## aluminum phosphide (AlP) (F4̄3m), 30° partial dislocation of Shockley type, Burgers vector 1/6⟨112⟩, line along ⟨110⟩, glide plane (111), core structure: glide set, with its core atoms paired along the line, dipole array with cores 19 Å apart
r²SCAN results
remark: not checked against measurements
smallest bond angle (at the Al core): 87 degrees
largest bond angle (at the Al core): 127 degrees
lowest change in an atom's Voronoi volume from the bulk (at the Al core): -4.9 %
highest change in an atom's Voronoi volume from the bulk (at the Al core): 8.0 %

## ZnTe (F-43m), Lomer edge dislocation, Burgers vector 1/2⟨110⟩, line along ⟨110⟩, glide plane (001), lowest core structure found, dipole array with cores 21 Å apart
r²SCAN results
remark: not checked against measurements; the crystal between the cell's cores is strongly sheared
smallest bond angle (at the Zn core): 81 degrees
largest bond angle (at the Zn core): 140 degrees
lowest change in an atom's Voronoi volume from the bulk (at the Zn core): -8.4 %
highest change in an atom's Voronoi volume from the bulk (at the Zn core): 21.8 %